Computed values

Crystal  Case  Functional  Remark  Number of aluminum vacancies remaining  Number of oxygen vacancies remaining
Al2O3  recoiling Al atom, corundum structure, bonded to 6 O, 190-atom cell at 0 K, kicked along [1 -0.1 -0.9 0.02], 42° from pointing at a bonded neighbour, on a line that passes 0.5 Å from the Al atom 2.8 Å ahead, one trajectory after a recoil of 88.7 eV  r²SCAN molecular dynamics  there may be one vacancy fewer  2  0.00